First-principles data

Within r2SCAN, LuZn3GaO6 (R3m, #160) is found to have an effective mass of electrons in the (001) plane of 0.29 mₑ and a c-axis electron effective mass of 0.36 mₑ.